When Ti3WCo2 (No. 123) is calculated with DFT-r2SCAN, the tungsten electric field gradient (Vzz) is 20.4 ×10²¹ V/m², the electric field gradient asymmetry η at the tungsten nucleus is 0.00, the cobalt electric field gradient (Vzz) is -2.40 ×10²¹ V/m², the electric field gradient asymmetry η at the cobalt nucleus is 0.00, the modulus of the cobalt nuclear quadrupole coupling e²Qq/h is 24.4 MHz and the highest pure quadrupole resonance frequency of cobalt is 5.23 MHz.
When CdNi2F6 (P42/mnm) is calculated with r2SCAN+U, the cadmium electric field gradient (Vzz) is 5.15 ×10²¹ V/m², the electric field gradient asymmetry η at the cadmium nucleus is 0.06, the nickel electric field gradient (Vzz) is -0.72 ×10²¹ V/m², the electric field gradient asymmetry η at the nickel nucleus is 0.32, the modulus of the nickel nuclear quadrupole coupling e²Qq/h is 2.83 MHz and the highest pure quadrupole resonance frequency of nickel is 1.44 MHz.
We ran r2SCAN+rVV10 on CsTlTiI6 (No. 149) and found that its cesium electric field gradient (Vzz) is -0.22 ×10²¹ V/m², its electric field gradient asymmetry η at the cesium nucleus is 0.00, its modulus of the cesium nuclear quadrupole coupling e²Qq/h is 0.018 MHz, its highest pure quadrupole resonance frequency of cesium is 0.004 MHz, its thallium electric field gradient (Vzz) is 5.09 ×10²¹ V/m² and its electric field gradient asymmetry η at the thallium nucleus is 0.00.
We ran DFT-r2SCAN on RaFe2S3 (No. 38) and found that its iron electric field gradient (Vzz) is 5.33 ×10²¹ V/m² and its electric field gradient asymmetry η at the iron nucleus is 0.69.
We ran DFT-r2SCAN on V2Rh3Pt3 (Pmmm) and found that its vanadium electric field gradient (Vzz) is -1.62 ×10²¹ V/m², its electric field gradient asymmetry η at the vanadium nucleus is 0.75, its modulus of the vanadium nuclear quadrupole coupling e²Qq/h is 2.03 MHz and its highest pure quadrupole resonance frequency of vanadium is 0.410 MHz.
We ran DFT-r2SCAN on Y3Mg3PdCuZn (No. 174) and found that its yttrium electric field gradient (Vzz) is 3.11 ×10²¹ V/m², its electric field gradient asymmetry η at the yttrium nucleus is 0.00, its magnesium electric field gradient (Vzz) is -0.17 ×10²¹ V/m², its electric field gradient asymmetry η at the magnesium nucleus is 0.95, its modulus of the magnesium nuclear quadrupole coupling e²Qq/h is 0.818 MHz and its highest pure quadrupole resonance frequency of magnesium is 0.218 MHz.
We ran DFT-r2SCAN on SrSF (Cmce) and found that its strontium electric field gradient (Vzz) is -1.40 ×10²¹ V/m², its electric field gradient asymmetry η at the strontium nucleus is 0.57, its modulus of the strontium nuclear quadrupole coupling e²Qq/h is 10.3 MHz, its highest pure quadrupole resonance frequency of strontium is 1.68 MHz, its sulfur electric field gradient (Vzz) is 26.7 ×10²¹ V/m² and its electric field gradient asymmetry η at the sulfur nucleus is 0.00.
We ran DFT-r2SCAN on La4MgAg5 (No. 123) and found that its magnesium electric field gradient (Vzz) is 0.12 ×10²¹ V/m², its electric field gradient asymmetry η at the magnesium nucleus is 0.00, its modulus of the magnesium nuclear quadrupole coupling e²Qq/h is 0.594 MHz and its highest pure quadrupole resonance frequency of magnesium is 0.178 MHz.
We ran DFT-r2SCAN on ScRh3Zn2 (No. 164) and found that its scandium electric field gradient (Vzz) is 0.61 ×10²¹ V/m², its electric field gradient asymmetry η at the scandium nucleus is 0.00, its modulus of the scandium nuclear quadrupole coupling e²Qq/h is 3.24 MHz, its highest pure quadrupole resonance frequency of scandium is 0.694 MHz, its zinc electric field gradient (Vzz) is -0.42 ×10²¹ V/m² and its electric field gradient asymmetry η at the zinc nucleus is 0.00.
We ran r2SCAN+rVV10 on TlPa2Cl8 (No. 2) and found that its thallium electric field gradient (Vzz) is -5.24 ×10²¹ V/m² and its electric field gradient asymmetry η at the thallium nucleus is 0.41.
We ran DFT-r2SCAN on Y3C2Bi (P63/mmc) and found that its carbon electric field gradient (Vzz) is 0.30 ×10²¹ V/m², its electric field gradient asymmetry η at the carbon nucleus is 0.00, its bismuth electric field gradient (Vzz) is -110 ×10²¹ V/m², its electric field gradient asymmetry η at the bismuth nucleus is 0.00, its modulus of the bismuth nuclear quadrupole coupling e²Qq/h is 1125 MHz and its highest pure quadrupole resonance frequency of bismuth is 188 MHz.
When LaSeF (P63/mmc) is calculated with DFT-r2SCAN, the lanthanum electric field gradient (Vzz) is 13.0 ×10²¹ V/m², the electric field gradient asymmetry η at the lanthanum nucleus is 0.00, the modulus of the lanthanum nuclear quadrupole coupling e²Qq/h is 65.0 MHz, the highest pure quadrupole resonance frequency of lanthanum is 13.9 MHz, the selenium electric field gradient (Vzz) is 3.62 ×10²¹ V/m² and the electric field gradient asymmetry η at the selenium nucleus is 0.00.
We ran DFT-r2SCAN on YNb2Ni9 (R-3m) and found that its yttrium electric field gradient (Vzz) is 4.59 ×10²¹ V/m², its electric field gradient asymmetry η at the yttrium nucleus is 0.00, its niobium electric field gradient (Vzz) is 4.20 ×10²¹ V/m², its electric field gradient asymmetry η at the niobium nucleus is 0.00, its modulus of the niobium nuclear quadrupole coupling e²Qq/h is 32.5 MHz and its highest pure quadrupole resonance frequency of niobium is 5.41 MHz.
We ran r2SCAN+rVV10 on BaEuI2Br2 (No. 13) and found that its barium electric field gradient (Vzz) is 2.30 ×10²¹ V/m², its electric field gradient asymmetry η at the barium nucleus is 0.88, its modulus of the barium nuclear quadrupole coupling e²Qq/h is 13.1 MHz, its highest pure quadrupole resonance frequency of barium is 7.35 MHz, its europium electric field gradient (Vzz) is -5.67 ×10²¹ V/m² and its electric field gradient asymmetry η at the europium nucleus is 0.22.
We ran DFT-r2SCAN on Ba2Au3In4Sn (P-4m2) and found that its barium electric field gradient (Vzz) is 3.96 ×10²¹ V/m², its electric field gradient asymmetry η at the barium nucleus is 0.87, its modulus of the barium nuclear quadrupole coupling e²Qq/h is 22.6 MHz, its highest pure quadrupole resonance frequency of barium is 12.6 MHz, its tin electric field gradient (Vzz) is -16.1 ×10²¹ V/m² and its electric field gradient asymmetry η at the tin nucleus is 0.00.
We ran DFT-r2SCAN on YVSn (No. 129) and found that its tin electric field gradient (Vzz) is 2.60 ×10²¹ V/m² and its electric field gradient asymmetry η at the tin nucleus is 0.00.